rev-vdW-DF2 gives an ordered monolayer of the carboxylic acid C11H5F17O2 (R-COOH → RCOO* + ½ H2, R = 1H,1H,2H,2H-perfluorodecyl) on bare Mo(110) (2.38 molecules per nm², 1 per cell) (remark: this kind of calculation missed its lab check; such tilts were far too large; a carboxylate has bent over, and binds through its carbon too) a chain tilt angle from the surface normal of 54 °.
r2SCAN+rVV10 gives Sn-doped t-ZrO2 (P42/nmc) with 3.12% cation substitution and 3.12% of O sites vacant, the vacancies left uncompensated (stress-free, one quasi-random Zr31SnO62 cell) a volume per cation of 33.63 Å3.
RPBE on rescaled r2SCAN geometries predicts that H bound to the Nb vacancy in cubic NbC (space group Fm-3m) (H next to 1 C) (remark: not checked against measurements) has an Eb of interstitial H to the vacancy (no ZPE, Eb > 0 for attraction) of 1.88 eV and a zero-point-corrected vacancy binding energy E_bind of interstitial H (ZPE from r2SCAN, positive when binding is favorable) of 1.92 eV.
r2SCAN predicts that oxygen vacancy (V_O) close to the interface between amorphous La2O3 and amorphous SiO2 (0.3 Å into the amorphous SiO2 from interface 1, total charge +1, reaction: H in the O vacancy → the vacancy + H on a nearby anion) (remark: one path at one site in one model; not checked against measurements) has an activation barrier in the forward direction of 1.90 eV, a reverse activation energy of 0.07 eV and a ΔE = E_final − E_initial of 1.83 eV.